Calculated properties

[rVV10] monoclinic Hf1 S2 Se2 Zr1 in P2_1/m, two-dimensional crystal, thickness of 4 layers: electron affinity = 5.3 eV
[DFT (r2SCAN)] zirconium titanate, (110)-cut slab, t_film ≈ 7 Å, surface ∥ parent {100}_tet, S replacing the outermost O: electron affinity = 5.9 eV